First-principles data

Within r²SCAN with HSE06 band edges, the F_S defect in enargite-type Cu₃SbS₄ (site 2a at 0 0.83 0.11, in the growth that favours it most) (remark: further charges may be stable) is found to have an E_form at the VBM (q = -1) of 1.21 eV.
The Naᵢ defect in AgNa₃O₂ in #72 (in the growth that favours it most) was studied in r²SCAN with HSE06 band edges, where its E_form at the VBM (q = +1) equals 0.86 eV and its E_form at the VBM (q = 0) equals 2.94 eV.
Within r²SCAN with HSE06 band edges, interstitial Ni in WO3 in P21/c (in the growth that favours it most) is found to have an E_form at the VBM (q = +4) of -6.73 eV, an E_form at the VBM (q = +3) of -5.65 eV, an E_form at the VBM (q = +2) of -4.52 eV and an E_form at the VBM (q = 0) of 0.88 eV.
Within r²SCAN+rVV10 with HSE06 band edges, Sn on In's site in In2AlSb3 in I-4m2 (in the growth that favours it most) is found to have an E_form at the VBM (q = +1) of -0.19 eV, an E_form at the VBM (q = 0) of 0.74 eV and an E_form at the VBM (q = -1) of 1.89 eV.